Calculated properties

[DFT-PBEsol] Mn2Pt6Ni in Fmmm, (001) slab, 5.8 Å film (remark: not the ground state): magnetic moment = 0.9 μB/atom
[DFT (r2SCAN)] Ca4Mg3 in I4/mmm: density of states within about 0.4 eV of the Fermi level = 0.750 states/eV per atom